First-principles data

With r2SCAN with HSE06 band edges, we obtain for AlGaAs2(001) covered by ZrN (remark: this method failed a lab check: a barrier's change between two contacts on one III–V crystal; this method failed a lab check: a barrier's change between two nitrides or other such compounds on Si or Ge) a p-SBH of 0.61 eV.
With r2SCAN+rVV10 with HSE06 band edges, we obtain for R-3m MoB2(10-11) on R3m GeTe(11-20) (remark: this method failed a lab check: a barrier's change between two metals on one substrate) a p-SBH of 0.15 eV.
Calculations on RuAl(110) on rhombohedral GeTe(11-20) with r2SCAN+rVV10 with HSE06 band edges (remark: this method failed a lab check: a barrier's change between two metals on one substrate) yield a p-SBH of 0.10 eV.
As measured, the interface of GaN with SiO2 has a valence band offset of 3.2 eV (GaN's edge is the higher, jet vapour deposited SiO2, F-N plot). With r2SCAN with hybrid band edges, we obtain for amorphous SiO2 on GaN(0001) (remark: a learned potential made the glass; this method failed its lab check) a valence band lineup (GaN measured from SiO2) of 2.97 eV and an internal photoemission threshold of 7.14 eV.
Calculations on an Al0.5Ca0.5O0.76N0.33/4H-SiC stack with r2SCAN with hybrid band edges (remark: a learned potential made the glass; this method missed its lab check) yield a valence band lineup (4H-SiC measured from Al0.5Ca0.5O0.76N0.33) of 1.047 eV.
Calculations on Si(111) covered by AuSb2 with r2SCAN with HSE06 band edges (remark: this method failed its lab check) yield a p-SBH of 0.44 eV.
With r2SCAN with HSE06 band edges, we obtain for CuGa2 on Ga2AsSb(110) (remark: this method failed its lab check) a p-SBH of 0.16 eV.
With r2SCAN with hybrid band edges, we obtain for amorphous Ba0.6Al0.4O1.2 on InGaAs2 (remark: a learned potential made the glass; this method failed its lab check) a valence band lineup (InGaAs2 measured from Ba0.6Al0.4O1.2) of 1.972 eV.
Calculations on Tc(10-11) on Sr3BiN(100) with r2SCAN+rVV10 with HSE06 band edges (remark: this method failed a lab check: a barrier's change between two metals on one substrate) yield a p-SBH of 0.27 eV.
With r2SCAN with hybrid band edges, we obtain for an Al0.8Zr0.2O1.37N0.15/GaN stack (remark: a learned potential made the glass; this method missed its lab check) a valence band lineup (GaN measured from Al0.8Zr0.2O1.37N0.15) of 0.99 eV.
With r2SCAN with HSE06 band edges, we obtain for CdZnTe2(001) covered by NbN (remark: this method failed a lab check: a barrier's change between two contacts on one III–V crystal; this method failed a lab check: a barrier's change between two nitrides or other such compounds on Si or Ge) a p-SBH of 0.31 eV.
With r2SCAN with HSE06 band edges, we obtain for Ga2AsP(001) covered by Al (remark: this method failed a lab check: a barrier's change between two contacts on one III–V crystal; this method failed a lab check: a barrier's change between two nitrides or other such compounds on Si or Ge) a p-SBH of 0.70 eV.
Calculations on H-terminated diamond(001) covered by Ti3SiC2 with r2SCAN with HSE06 band edges (remark: this method failed its lab check) yield a p-SBH of 0.30 eV.
Calculations on Au(111) on K3Bi(0001) with r2SCAN+rVV10 with HSE06 band edges (remark: this method failed a lab check: a barrier's change between two metals on one substrate) yield a p-SBH of 0.60 eV.
Calculations on AuSn(10-11) on LaAsTe(101) with r2SCAN+rVV10 with HSE06 band edges (remark: this method failed a lab check: a barrier's change between two metals on one substrate) yield a p-SBH of 0.30 eV.
With r2SCAN with hybrid band edges, we obtain for a Sc0.7Si0.3O1.41N0.16/GaN stack (remark: a learned potential made the glass; this method missed its lab check) a valence band lineup (GaN measured from Sc0.7Si0.3O1.41N0.16) of 0.39 eV.
With r2SCAN+rVV10 with HSE06 band edges, we obtain for Ni2Ge(001) on rhombohedral GeTe(11-20) (remark: this method failed a lab check: a barrier's change between two metals on one substrate) a p-SBH of -0.12 eV.
Calculations on a Sr0.8Hf0.2O1.2/GaN stack with r2SCAN with hybrid band edges (remark: a learned potential made the glass; this method missed its lab check) yield a valence band lineup (GaN measured from Sr0.8Hf0.2O1.2) of 0.157 eV.
Calculations on a Sc0.9Si0.1O1.55/3C-SiC stack with r2SCAN with hybrid band edges (remark: a learned potential made the glass; this method failed its lab check) yield a valence band lineup (3C-SiC measured from Sc0.9Si0.1O1.55) of 1.056 eV.
With r2SCAN with HSE06 band edges, we obtain for AlGaN2(000-1) covered by VZn3 (remark: this method failed its lab check) a p-SBH of 1.42 eV.
Calculations on a Ti0.8Pr0.2O1.9/GaN stack with r2SCAN with hybrid band edges (remark: a learned potential made the glass; 4f levels left out; this method missed its lab check) yield a valence band lineup (GaN measured from Ti0.8Pr0.2O1.9) of 0.916 eV.
Calculations on ZrC(100) on Sr3BiN(100) with r2SCAN+rVV10 with HSE06 band edges (remark: this method failed a lab check: a barrier's change between two metals on one substrate) yield a p-SBH of -0.04 eV.
With r2SCAN with HSE06 band edges, we obtain for MgLa on Ge(110) (remark: this method failed its lab check) a p-SBH of 0.15 eV.
With r2SCAN with hybrid band edges, we obtain for an Al0.8La0.2O1.09N0.27/GaN stack (remark: a learned potential made the glass; this method missed its lab check) a valence band lineup (GaN measured from Al0.8La0.2O1.09N0.27) of 0.15 eV.
With r2SCAN+rVV10 with HSE06 band edges, we obtain for TiAl3(101) on rhombohedral GeTe(11-20) (remark: this method failed a lab check: a barrier's change between two metals on one substrate) a p-SBH of 0.22 eV.
With r2SCAN with hybrid band edges, we obtain for an AlO1.09N0.27/GaN stack (remark: a learned potential made the glass; this method missed its lab check) a valence band lineup (GaN measured from AlO1.09N0.27) of 0.536 eV.
Calculations on a Ti0.8Hf0.2O1.22N0.52/GaN stack with r2SCAN with hybrid band edges (remark: a learned potential made the glass; this method missed its lab check) yield a valence band lineup (GaN measured from Ti0.8Hf0.2O1.22N0.52) of -0.116 eV.
With r2SCAN with HSE06 band edges, we obtain for a SiO2/Si(001) stack, model with a dimer (remark: the glass was annealed by switching bonds; this method missed its lab check) a valence band lineup (Si measured from SiO2) of 3.46 eV and an internal photoemission threshold of 3.72 eV.
Calculations on a Ti0.9Si0.1O2/GaN stack with r2SCAN with hybrid band edges (remark: a learned potential made the glass; this method missed its lab check) yield a valence band lineup (GaN measured from Ti0.9Si0.1O2) of 1.289 eV.
With r2SCAN with hybrid band edges, we obtain for a Sc0.7Y0.3O1.5/GaN stack (remark: a learned potential made the glass; this method missed its lab check) a valence band lineup (GaN measured from Sc0.7Y0.3O1.5) of 0.924 eV.
With r2SCAN with HSE06 band edges, we obtain for Ge(001) covered by LaRh3 (remark: this method failed its lab check) a p-SBH of 0.08 eV.
Calculations on Fm-3m Au(111) on R3m GeTe(11-20) with r2SCAN+rVV10 with HSE06 band edges (remark: this method failed a lab check: a barrier's change between two metals on one substrate) yield a p-SBH of -0.05 eV.